First-principles data

Nb5N6 (space group P63/mcm), interstitial B by DFT (r2SCAN) → E_bind (single B interstitial) -1.72 eV, effective volume of one added boron atom 3.5 Å^3, B-induced change in net cell magnetic moment (one atom added) 0.00 Bohr magnetons
HfNb5C4 (space group C2/m), interstitial B by DFT (r2SCAN) → E_bind (single B interstitial) 1.66 eV, effective volume of one added boron atom 5.1 Å^3, B-induced change in net cell magnetic moment (one atom added) 0.00 Bohr magnetons
Ca2ScO3 (space group Immm), interstitial B by DFT (r2SCAN) (remark: with the framework broken) → E_bind (single B interstitial) -2.34 eV
Sc4As3Te (space group No. 65), B interstitial by DFT (r2SCAN) → E_bind (single B interstitial) -2.48 eV, effective volume of one added boron atom 9.5 Å^3, B-induced change in net cell magnetic moment (one atom added) 0.00 Bohr magnetons
CdHg2Te3 (space group No. 9), B interstitial by r2SCAN+rVV10 → E_bind (single B interstitial) -2.89 eV, effective volume of one added boron atom 4.9 Å^3, B-induced change in net cell magnetic moment (one atom added) 0.00 Bohr magnetons
Mo3Zn2N (space group P4132), interstitial B by DFT (r2SCAN) → E_bind (single B interstitial) -2.49 eV, effective volume of one added boron atom 10.6 Å^3, B-induced change in net cell magnetic moment (one atom added) 0.00 Bohr magnetons
ZrYN2 (space group No. 166), B interstitial by DFT (r2SCAN) (remark: with one N atom pushed out of its site) → E_bind (single B interstitial) -3.46 eV, effective volume of one added boron atom 16.1 Å^3
RuSi2 (space group No. 64), B interstitial by DFT (r2SCAN) (remark: may include the filling of a band) → E_bind (single B interstitial) -3.37 eV
L12 AgCu3, B interstitial by DFT (r2SCAN) → E_bind (single B interstitial) -0.78 eV, effective volume of one added boron atom 8.5 Å^3, B-induced change in net cell magnetic moment (one atom added) 0.00 Bohr magnetons
Ni5Pt7 (space group C2/m), interstitial B by DFT (r2SCAN) → E_bind (single B interstitial) 0.14 eV, effective volume of one added boron atom 8.2 Å^3, B-induced change in net cell magnetic moment (one atom added) -1.51 Bohr magnetons
Zr8ZnN4 (space group No. 87), B interstitial by DFT (PBEsol) → E_bind (single B interstitial) 0.40 eV, effective volume of one added boron atom 5.4 Å^3, B-induced change in net cell magnetic moment (one atom added) 0.00 Bohr magnetons
Ni3Si4 (space group No. 166), B interstitial by DFT (r2SCAN) (remark: with one Ni atom pushed out of its site, with the framework broken) → E_bind (single B interstitial) -0.80 eV